DFT results

Formula & Symmetry & System & Method & Remark & Result \\
\hline
the gas-phase dissociative electron attachment e⁻ + FeCl2 → FeCl⁻ + Cl & - & - & CCSD(T)//ωB97X-D3(BJ) & not checked against measurements & thermodynamic energy threshold E$_{thr}$ at 0 K 3.05 eV \\
Be-doped wurtzite ZnO with Be on 50% of cation sites & - & stress-free, one quasi-random Zn24Be24O48 cell, single domain & DFT-r2SCAN & the same calculation in r2SCAN+rVV10 missed its lab check & piezo coefficient d31 -2.4 pm/V; piezo coefficient d15 -3.4 pm/V \\
rutile TiO2 & - & (111) film at +0.5% biaxial strain, space group C2/m, the ideal rutile cell's axes a ≤ b & DFT (LDA) & the same calculation in PBEsol on the r2SCAN+rVV10 structure missed its lab check & electronic dielectric constant along a 7.41; high-frequency dielectric constant along b 7.41; ε$_∞$ along c 8.91 \\
beta-Si3N4 & P63/m & Ga on Si's site, charge 0, spin 1/2, about Cs symmetry, nucleus: N with 3 Si at 1.74 to 1.76 Å, 2.82 Å from the atom with the most spin, mean of 2 alike & DFT-HSE06 & - & ¹⁴N isotropic hyperfine coupling constant 7.00 MHz; nitrogen-14 anisotropic hyperfine parameter (A∥ − a)/2 5.77 MHz; e²Qq/h (¹⁴N) -1.35 MHz; asymmetry of the EFG tensor 0.05; net unpaired spin inside the atomic Voronoi polyhedron 0.101 electrons; l = 0 projected spin population in the atom's PAW sphere 0.004 electrons \\
vacancy-compensated Sm-doped Pca2₁ ZrO$_2$, Sm on 6.25% of cation sites and vacancies on 1.56% of O sites & - & stress-free, one quasi-random Zr30Sm2O63 cell, single domain, axis 1 the long one and 3 along the polarization as counted from fluorite & DFT-r2SCAN & not checked against measurements & elastic stiffness constant C$_{44}$ 80 GPa; elastic stiffness constant C$_{55}$ 71 GPa; elastic stiffness constant C$_{66}$ 104 GPa \\
Ta & No. 229 & in shear on (112) along [11-1], other stresses relaxed & DFT-r2SCAN & - & true shear stress at a shear strain of 11.4% 4.56 GPa; true shear stress at a shear strain of 12.2% 4.66 GPa; true shear stress at a shear strain of 14% 5.45 GPa; true shear stress at a shear strain of 17.5% 7.63 GPa; true shear stress at a shear strain of 21% 9.72 GPa; true shear stress at a shear strain of 24.5% 10.9 GPa \\
180° domain wall on (010) in polar orthorhombic (Pca21) ZrO$_2$ & - & with the tetragonal pattern kept and the polar layers in register, strained across the polar axis by 0% along a and -3% along b & HSE06 on r2SCAN+rVV10 geometries & not checked against measurements & calculated energy band gap (of a single domain, on the supercell's k-mesh) 5.45 eV; calculated energy band gap (with the walls, on the supercell's k-mesh) 5.36 eV; VBM shift relative to a single domain 0.14 eV; conduction band offset relative to a single domain 0.04 eV \\
monoclinic Hf$_{0.5}$Zr$_{0.5}$O$_2$, space group P21/c, with Al on 3.12% and Ta on 3.12% of cation sites & - & stress-free, one quasi-random Hf15Zr15AlTaO64 cell & DFT-r2SCAN & not checked against measurements & mean optical dielectric constant 4.69 \\
the gas-phase ion-pair formation e⁻ + BMe(NH2)2 → B(NH2)2⁺ + CH3⁻ + e⁻ & - & - & ωB97M-V//ωB97X-D3(BJ) & not checked against measurements & thermodynamic energy threshold E$_{thr}$ at 0 K 10.15 eV \\
nitrogen substituting for oxygen in amorphous gallium zinc oxide with Ga:Zn = 1:2 & - & at an O site originally bonded to Zn at 1.95 Å, Zn at 1.97 Å, Zn at 2.00 Å, Zn at 2.02 Å & DFT-r2SCAN & a learned potential made the glass; not checked against measurements, and a related check on crystals missed; one site in one model & trap level E$_t$ − E$_v$ (1+/1−) 0.74 eV \\
HCOOH adsorbed on low-cristobalite SiO$_2$(101) with a surface Si–CH$_3$ density of 4.9 nm⁻² & - & coverage 0.61 per nm², intact & r2SCAN+rVV10 & - & net QTAIM charge of the adsorbate -0.03 e; VL shift upon adsorption 0.09 eV \\
wurtzite GaN & No. 186 & substitutional Na on the Ga site, net spin 2 μB at charge 0 and 1 μB at charge -1 & r2SCAN + one-dimensional multiphonon theory with HSE06 coupling & from an extrapolated curve; other routes probably dominate; depends on where the coupling is taken; such values missed their lab check badly, and real capture can be far faster & direct non-radiative multiphonon capture cross-section for holes at 300 K, defect initially in charge state -1 7.8e-15 cm² \\
KAu5 & P6/mmm & r2SCAN structure & r2SCAN + spin-orbit coupling & - & v$_F$ (Fermi-surface average) 10.2 ×10⁵ m/s \\
Ru monomer at an A step (square microfacet) on Ru(0001), with Sn at every third edge site & - & - & r2SCAN+rVV10 & this method missed its lab check on metal adatoms; the adatom is metastable, as it's lower once it enters or rearranges the surface; functionals disagree on its spin; the slab's magnetism may be an artefact; the added element's arrangement is assumed & adsorption energy at the base of the step, with respect to an isolated atom (negative means binding) -6.312 eV \\
bare Cu(111) surface & - & reaction HfCpCl3 → HfCl3* + C5H5* (HfCpCl3 = trichloro(cyclopentadienyl)hafnium) at a full inhibitor layer of aniline (bound by aniline → C6H6N* + ½ H2; 5.4 per nm²), less one molecule per cell,, 1.48 nm² cell & rev-vdW-DF2//r2SCAN+rVV10 & not checked against measurements; the top may be a constrained point on the way into the layer & transition-state energy relative to the separated reactants 2.12 eV; activation energy from the adsorbed state 2.65 eV; TS energy on the inhibited surface relative to that on the uninhibited surface, each at its best site 1.81 eV \\
wz-CoO(0001) with 5.7 bridging OH nm⁻², as a model of the native oxide on cobalt & - & reaction Ru(tmm)(CO)3 → Ru(tmm)(CO)2* + CO (Ru(tmm)(CO)3 = tricarbonyl(trimethylenemethane)ruthenium), 1.40 nm² cell & r2SCAN+rVV10 & - & newly formed Ru-O bond length in the product 2.23 Å \\
Mo(110), with half a layer of O in threefold hollows (2×1) & - & butanethiol adsorbed, 1.12 nm² cell, gas at 10 Pa & transition-state theory on optB88-vdW//r2SCAN+rVV10 & not checked against measurements & log10 θ$_{eq}$ of the intact molecule at 250 °C, neglecting reactions -0.9 \\
pair of neutral Ga and Bi atoms in vacuum & - & lowest electronic state found, spin-unrestricted & scalar-relativistic r2SCAN & - & expectation value of the S² operator with the atoms 1.4 Å apart 0.00; expectation value of the S² operator with the atoms 1.5 Å apart 0.00; expectation value of the S² operator with the atoms 1.6 Å apart 0.00; expectation value of the S² operator with the atoms 1.8 Å apart 0.00; expectation value of the S² operator with the atoms 2 Å apart 0.00; expectation value of the S² operator with the atoms 2.2 Å apart 2.01 \\
substitutionally doped 2H-MoSe$_2$ (P63/mmc, Nb on Mo, site fraction 12.5%, N_Nb = 2.0×10²¹ cm⁻³) & - & bulk layered crystal, periodic array of neutral dopants, at the undoped r2SCAN+rVV10 lattice, no spin-orbit coupling & TASK on r2SCAN+rVV10 geometries & not checked against measurements & energy of the conduction valley at 0.25 of the way from K to H relative to the band edge (undoped host) 0.032 eV; change on doping in the energy of the conduction valley at 0.25 of the way from K to H relative to the band edge 0.046 eV; depth of the valence valley at K below the valence band edge (undoped host) 0.330 eV; change on doping in the depth of the valence valley at K below the valence band edge 0.058 eV \\
amorphous InGaZnO4 of low density (4.75 g/cm³) & - & Zn atom (bonded to 4 O; 3.93 Å from the defect) at an O vacancy holding two H (charge 0; as two H on metals; the missing O was bonded to 2 In, 1 Ga and 1 Zn; nearest metals Zn at 2.0 Å, Ga at 2.4 Å, In at 2.5 Å, In at 2.5 Å and Ga at 3.3 Å) & DFT-r2SCAN & not checked against measurements; a learned potential made the glass; with the core hole its sign may differ & Zn 1s XPS binding energy shift (initial-state approximation) referenced to the mean of all Zn sites in the defect-free film -0.39 eV; initial-state contribution to the Zn 1s binding energy shift, referenced to the same atom with no defect present 0.03 eV \\
single Mo adatom on Mn-substituted W(110) (Mn in 1/4 of the top layer) & - & - & DFT-PBEsol & not checked against measurements; the added element's arrangement is assumed & activation energy for adatom hopping along the easiest direction 1.377 eV \\
crystalline Si$_3$Ge (P-4m2) with 1.9×10²⁰ cm⁻³ of Al impurities at 1.56% Ge-site occupancy & - & ordered alloy, periodic array of neutral dopants, at the undoped r2SCAN lattice, no spin-orbit coupling & DFT-r2SCAN & not checked against measurements & valence band maximum relative to the Fermi level in the undoped crystal with the same hole density and a uniform neutralising background 0.124 eV \\
TaN (tantalum nitride) & No. 187 & Al impurity, rich limits set by the pure elements or spontaneous vacancies, ignoring other compounds & PBEsol on r2SCAN geometries & not checked against measurements & equilibrium activation energy for diffusion by the interstitial mechanism, relative to its most stable site (Ta-rich limit) 9.66 eV; equilibrium activation energy for diffusion by the interstitial mechanism, relative to its most stable site (N-rich limit) 12.33 eV \\
EI fragmentation pathway MnBr + e⁻ → Mn⁺ + Br + 2e⁻ (gas phase) & - & - & CCSD(T)//ωB97X-D3(BJ) & not checked against measurements; includes a large, rough spin-orbit shift & thermodynamic energy threshold E$_{thr}$ at 0 K 10.27 eV \\
Mo2N & I41/amd & interstitial Co & RPBE on r2SCAN geometries & not checked against measurements; the host's order may not be its lowest; the perfect host can distort, which makes this less sure; the ideal crystal is unstable in this method; a lower, rearranged form of the interstitial may be missing & Co defect formation energy (reference: elemental bulk Co) 2.48 eV \\
a-Al$_2$O$_3$ with a surface OH coverage of 7.2 per nm² & - & bis(cyclopentadienyl)dihydridomolybdenum adsorbed on a full inhibitor layer of (dimethylamino)trimethylsilane (bound by SiMe3(NMe2) + H* → SiC3H9* + C2H7N; 2.7 per nm²), less one molecule per cell,, 1.11 nm² cell & transition-state theory on r2SCAN+rVV10 & not checked against measurements; one patch of a glass that a learned potential made; the slab has a lower form; with estimated vibrations & Arrhenius activation energy of molecular desorption at 250 °C 0.77 eV; log10 A (s⁻¹), molecular desorption, 250 °C 17.0; decadic logarithm of the molecular desorption rate constant in s⁻¹ at 150 °C 7.8; decadic logarithm of the molecular desorption rate constant in s⁻¹ at 250 °C 9.6; decadic logarithm of the molecular desorption rate constant in s⁻¹ at 350 °C 10.8 \\
pair of neutral Ga and W atoms in vacuum & - & lowest electronic state found, relative to the separate atoms & scalar-relativistic CCSD(T) & not checked against measurements; lacks spin-orbit coupling, which matters here & energy relative to the separated atoms at R = 1.8 Å 4.113 eV; energy relative to the separated atoms at R = 2 Å 0.591 eV; energy relative to the separated atoms at R = 2.2 Å -1.251 eV; energy relative to the separated atoms at R = 2.4 Å -2.012 eV \\
hcp Pb & No. 194 & r2SCAN structure & r2SCAN + spin-orbit coupling & - & v$_F$ (Fermi-surface average) 11.3 ×10⁵ m/s \\
cyclo[C(CHCH2)CHCHCHCH] adsorbed on Ir(211) & - & - & optB88-vdW//rev-vdW-DF2 & the same calculation in rev-vdW-DF2 missed its lab check & formation energy referenced to gas-phase CH$_4$ and H$_2$ 4.67 eV \\
HfZrO$_4$ (hafnium zirconium oxide) & No. 7 & substitutional Al on the Hf site adjacent to a H interstitial defect, polar orthorhombic phase, Hf and Zr in alternate (001) planes, charge 0 & DFT-r2SCAN & such values missed their lab check & initial-state O 1s core-level binding energy shift relative to the pristine crystal for an atom 2.9 Å from the defect center -0.07 eV; O 1s binding-energy shift from the defect-free crystal in the initial-state approximation (average of 2 atoms 3.0 Å from the defect center) 0.06 eV; initial-state O 1s core-level binding energy shift relative to the pristine crystal for an atom 3.6 Å from the defect center 0.01 eV; initial-state O 1s core-level binding energy shift relative to the pristine crystal for an atom 3.8 Å from the defect center 0.20 eV \\
gaseous Ga(NMe2)⁺ & - & doublet, cation of: (dimethylamido)gallium & ωB97X-D3(BJ) & - & Hirshfeld charge of the gallium atom 0.61 e; Hirshfeld group charge q(NMe₂) 0.39 e; Hirshfeld spin on Ga 0.03; NMe2 Hirshfeld spin population 0.97 \\
GeSi$_3$ & No. 115 & substitutional Cu on the Si site, an ordered alloy, on the 2g site with 2 Si + 2 Ge neighbours at a mean 2.38 Å & DFT-HSE06 & this charge state isn't settled & d$_{NN}$(Cu–Si) at q = +1 2.28 Å; copper displacement from the lattice site in the +1 charge state 0.19 Å \\